Crystal & Case & Method & Remark & Ea from the adsorbed state [eV] & ΔE‡ relative to the separated reactants [eV] \\
\hline
SiOCH model surface of methylated a-SiO2 (2.8 Si-CH3/nm², 1.4 OH/nm²) & reaction OH* + FC6H4NH2 → C6H5FN* + H2O, 1.45 nm² cell & ωB97M-V//r²SCAN+rVV10 & r2SCAN+rVV10 missed its lab check on barriers; one patch of a glass that a learned potential made; the slab may have a lower form & 1.87 & 0.88 \\